Simulation summary

crystal  symmetry  functional  remark  result  measured
Ce$_{3}$YAu$_{8}$In$_{4}$  R$\bar{3}$m, #166  r2SCAN  the magnetic order is undecided  largest atomic moment 0.92 μB; magnetisation 0.00 T; size of the spin polarisation at Fermi level 0.00 %; lead of parallel spins over the best other order -2 meV per magnetic atom  -
L12 La$_{3}$In  Pm$\bar{3}$m, #221  r2SCAN  the magnetic order is undecided  largest atomic moment 0.20 μB; magnetisation 0.08 T; size of the spin polarisation at Fermi level 16 %; lead of parallel spins over the best other order 1 meV per magnetic atom  -
Li3MnGa4  I4/mmm  r2SCAN  -  largest atomic moment 3.59 μB; magnetisation 0.00 T; size of the spin polarisation at Fermi level 0.00 %; lead of parallel spins over the best other order -31 meV per magnetic atom  -
CaCu$_{3}$Ti$_{4}$O$_{12}$  Im$\bar{3}$, #204  PBEsol  -  largest atomic moment 0.53 μB; magnetisation 0.00 T; lead of parallel spins over the best other order -18 meV per magnetic atom  ordered moment 1 μB (perovskite-like, powder, for Cu, neutron diffraction)
Cu2Mn3O8  C2/m  r2SCAN+U  -  largest atomic moment 2.62 μB; magnetisation 0.00 T; lead of parallel spins over the best other order -35 meV per magnetic atom  -
CoSn$_{2}$  I4/mcm, #140  r2SCAN  -  largest atomic moment 0.59 μB; magnetisation 0.00 T; size of the spin polarisation at Fermi level 0.00 %; lead of parallel spins over the best other order -18.3 meV per magnetic atom  -
Ti<sub>5</sub>KTe<sub>10</sub>  P-1  r2SCAN+rVV10  the magnetic order is undecided  largest atomic moment 0.30 μB; magnetisation 0.03 T; size of the spin polarisation at Fermi level 55 %; lead of parallel spins over the best other order 0.0 meV per magnetic atom  -
LuFe$_{2}$Co  R$\bar{3}$m, #166  r2SCAN  -  largest atomic moment 2.70 μB; magnetisation 1.18 T; size of the spin polarisation at Fermi level 29 %; lead of parallel spins over the best other order 103 meV per magnetic atom  -
La$_{6}$CoO$_{12}$  R$\bar{3}$, #148  r2SCAN+rVV10  -  largest atomic moment 1.90 μB; magnetisation 0.12 T; lead of parallel spins over the best other order 4 meV per magnetic atom  -
CoZr7O16  P1  r2SCAN  -  largest atomic moment 3.03 μB; magnetisation 0.00 T; lead of parallel spins over the best other order -3 meV per magnetic atom  -
Zr$_{6}$PtGa  Pm$\bar{3}$, #200  r2SCAN  the magnetic order is undecided  largest atomic moment 0.04 μB; magnetisation 0.03 T; size of the spin polarisation at Fermi level 3 %; lead of parallel spins over the best other order 0.0 meV per magnetic atom  -
Al<sub>8</sub>Fe<sub>4</sub>Ho  I4/mmm  r2SCAN  4f moments left out  largest atomic moment 1.99 μB; magnetisation 0.43 T; size of the spin polarisation at Fermi level 45 %; lead of parallel spins over the best other order 4 meV per magnetic atom  -